{"compound": "CH₃ on clean NiAl(110)", "system": "undissociated, 1.08 molecules/nm²", "method": "r2SCAN+rVV10", "net Bader charge on the adsorbate [e]": -0.61, "work function change on adsorption [eV]": -0.42, "magnitude of the adsorbate's Hirshfeld spin moment [μB]": 0.00}